* Na2AgTl3S6 (C2/m), +2.25% biaxial strain in the (001) plane, other dimensions held: vdW-DF-C09 calculated band gap Eg 0.2 eV
* NbSiSe (P4/nmm), +1.6% biaxial strain in the (001) plane: rev-vdW-DF2 mean atomic volume 19 Å³ per atom
* C16H24Cl4CuN2 (C2, No. 5): DFT (LDA) total magnetic moment per atom 0.0 μ_B/atom
* BeMg3TeS3 (Amm2, No. 38): BEEF-vdW mean atomic volume 23 Å³ per atom